Computed values

amorphous InGaZnO4 (cooled at 270 K/ps), Zn atom (with a share of the trapped electrons; neighbours O at 1.85, 2.08 and 2.13 Å; nearest metal In at 2.53 Å; 4.87 Å from the defect) at interstitial H (charge -1; as a hydroxyl; nearest metals Zn at 2.1 Å, Ga at 2.3 Å, Ga at 2.5 Å, In at 2.9 Å and In at 3.2 Å) / HSE06 ΔSCF on r2SCAN geometries (remark: not checked against measurements; a learned potential made the glass; metals trap two of the electrons, and in HSE06 such forms are almost never as stable as charge +1; includes a lasting rearrangement of the glass; without the cell's charged background, about 0.2 eV higher per unit of positive charge) / ΔBE(Zn 2p) relative to the Zn mean in the defect-free film: 0.36 eV
glassy Al₂O₃, reaction Al-O + HBr → Al-Br + H-O of one molecule with one Al-O bond, at one 1.79 Å bond picked as typical, with the attacked Al bonded to 4 O, and the leaving O to 3 Al at angles of 125° and 134° to the bond / rev-vdW-DF2 on r2SCAN+rVV10 geometries (remark: the same calculation in r2SCAN+rVV10 missed its lab check on reaction energies; a learned potential made the glass; other bonds change too; the search is unsure in glasses with a metal; the molecule falls apart with no barrier) / ΔE_rxn (vs. free molecule + empty glass, negative = favourable): 3.40 eV
gaseous [Zr(OMe)4]2 / PBE0-D3(BJ) / min. d(Zr-O) (central atom–ligand): 1.927 Å / longest center-to-ligand Zr-O distance: 2.223 Å / IAO net atomic charge on the central zirconium atom: 1.62 e / central-atom Zr charge from Bader charge analysis: 2.68 e / through-space distance between the two central atoms: 3.575 Å
MoO₂Cl₂ on hydroxylated m-HfO₂(1̄11) (2.3 terminal OH, 2.3 bridging OH, 2.3 H₂O per nm²), coverage 0.76 per nm², intact / RPBE-D3//r2SCAN+rVV10 (remark: not checked against measurements; a bond of the surface opens) / ΔE_ads (negative means binding): -1.43 eV
Rh(Me-amd) adsorbed on Si-terminated MnP-type RhSi(011) (axes b < a < c), Me-amd: N,N'-dimethylacetamidinate / rev-vdW-DF2 (remark: this method missed its lab check) / formation energy w.r.t. Rh(s) + CH₄(g) + NH₃(g) + H₂(g): 3.01 eV
a-MoO₃ with 4.1 OH/nm² (Mo native oxide model), reaction Ru(dmbd)(CO)3 → Ru(dmbd)(CO)2* + CO (Ru(dmbd)(CO)3 = tricarbonyl(2,3-dimethylbutadiene)ruthenium), 1.46 nm² cell, gas at 10 Pa / transition-state theory on HSE06-D3(BJ)//r2SCAN+rVV10 (remark: r2SCAN+rVV10 missed its lab check on sticking probabilities; an approximate top, which may be no true saddle; its electronic state is in doubt; one patch of a glass that a learned potential made) / log10 of the reverse rate constant in s⁻¹ at 250 °C: 9.9 / log10 of the reactive sticking probability at 250 °C: -8.9
amorphous In-Ga-Zn oxide (In:Ga:Zn = 1:2:1), O atom (bonded to 2 Ga and 1 Zn; 2.88 Å from the defect) at an O vacancy (charge 0; the missing O was bonded to 2 Ga and 1 Zn; nearest metals Zn at 1.6 Å, Ga at 1.6 Å, Ga at 1.6 Å, Ga at 3.1 Å and Ga at 3.3 Å) / HSE06 on r2SCAN geometries (remark: such values missed their lab check; a learned potential made the glass) / C_Q (e²qQ/h) of ¹⁷O: 5.49 MHz
non-crystalline In–Ga–Zn oxide with [In]:[Ga]:[Zn] = 2:1:1, mean spectrum of 8 random O atoms, defect-free, quenched sample 1, 1 eV broadening, energy scale calibrated to ZnO's measured peak / r2SCAN with half a core hole (remark: such values missed their lab check; a learned potential made the glass) / oxygen K-edge photoabsorption onset (defined by σ reaching 0.25 Mb): 531.57 eV / center of mass of the O K-edge XAS spectrum between 528 and 548 eV: 538.56 eV / O K-edge NEXAFS peak position (1st of 2): 534.4 eV / O K-edge absorption peak energy (2nd of 2 peaks): 537.9 eV